At the HSE06 hybrid DFT level, tetragonal La2YP3 (space group I4/mmm) shows a calculated band-gap energy of 0.0 eV.
According to r2SCAN meta-GGA, orthorhombic Np3ZrP4 (space group Cmmm) has a plasma energy of 3.26 eV, a v_F,rms of 4.18 ×10⁵ m/s, a ρ_0λ product of 22.3 ×10⁻¹⁶ Ω m², a minimum plasma frequency of 2.92 eV, a maximum plasma frequency of 3.63 eV and a best-axis ρλ of 18.7 ×10⁻¹⁶ Ω m².
According to r2SCAN meta-GGA, cubic Ho4NiGa12 (space group Im-3m) has a plasma energy of 3.37 eV, a v_F,rms of 6.43 ×10⁵ m/s and a ρ_0λ product of 30.0 ×10⁻¹⁶ Ω m².
At the r2SCAN meta-GGA level, cubic MgZrIr2 (space group Fm-3m) shows an average Bader charge of Mg of 1.62 e, an average Bader charge of Zr of 1.80 e and an average Bader charge of Ir of -1.71 e.
At the r2SCAN meta-GGA level, tetragonal K3CdH5 (space group I4/mcm) shows a Cd–H nearest-neighbor distance of 1.82 Å and a K–H nearest-neighbor distance of 2.69 Å.
According to r2SCAN meta-GGA, monoclinic Ca2Ru2CAs2 (space group C2/m) has a formation energy of -0.7 eV per atom.
At the r2SCAN meta-GGA level, orthorhombic Sr2CuNiN2 (space group Pmmm) shows a Sr 4d contribution to N(E_F) in states per eV per Sr atom of 0.11, a Cu 3d contribution to N(E_F) in states per eV per Cu atom of 0.070, a Ni 3d contribution to N(E_F) in states per eV per Ni atom of 0.68 and a N 2p contribution to N(E_F) in states per eV per N atom of 0.26.
According to HSE06 hybrid DFT, tetragonal Ba2NiBiN (space group P4/mmm) has a calculated band-gap energy of 0.0 eV.
At the HSE06 hybrid DFT level, trigonal CsNpVCl6 (space group P312) shows a size of the largest magnetic moment inside any neptunium atomic sphere of 3.69 Bohr magnetons and a size of the largest magnetic moment inside any vanadium atomic sphere of 2.50 Bohr magnetons.
According to r2SCAN meta-GGA, tetragonal Fe2TiGa (space group P4/mmm) has a formation energy of -0.2 eV per atom.
According to r²SCAN+U+rVV10, monoclinic ordered Zr0.5Ti0.5I3 (space group C2/m) has a hole effective mass along the a axis of 5.2 m_0, an effective hole mass parallel to b of 8.2 m_0 and a hole effective mass along the c axis of 32 m_0.
According to r2SCAN meta-GGA, rhombohedral Li2BiWO6 (space group R3) has a formation energy of -1.9 eV per atom.
At the r2SCAN meta-GGA level, orthorhombic HfTaN3 (space group Pnma) shows an elastic shear modulus of 129 GPa, a Young's modulus of 335 GPa, a Poisson ratio of 0.30, a mass density of 12.6 g/cm3, a bulk modulus B of 273 GPa and a universal anisotropic index of 0.43.
At the r2SCAN meta-GGA level, Eu(SeO3)Cl (space group Pnma) shows a Pugh ratio (K/G) of 2.36, a longitudinal speed of sound of 3.67 km s⁻¹, a transverse sound velocity of 1.91 km s⁻¹, a v_m of 2.14 km s⁻¹, a Debye temperature θ_D of 237 K and an amorphous limit of the lattice thermal conductivity of 0.58 W/mK.
At the r2SCAN meta-GGA level, orthorhombic Sr4Al3Sn (space group Pmm2) shows a Sr 4d contribution to N(E_F) in states per eV per Sr atom of 0.50, an Al 3p contribution to N(E_F) in states per eV per Al atom of 0.70, a Sn 5s contribution to N(E_F) in states per eV per Sn atom of 0.011 and a Sn 5p contribution to N(E_F) in states per eV per Sn atom of 0.23.
According to r²SCAN shifted to the HSE06 gap, monoclinic CaSb2H2F14 (space group P2_1/c) has a direct absorption edge (α = 1 μm⁻¹) of 7.90 eV, a calculated absorption edge offset above E_g of 0.37 eV, a direct absorption edge (α = 10 μm⁻¹) of 8.39 eV, an α at 589 nm (direct transitions only) of 0.00 per μm and an ideal solar cell efficiency for a 0.5 μm thick absorber with direct absorption only of 0.0 %.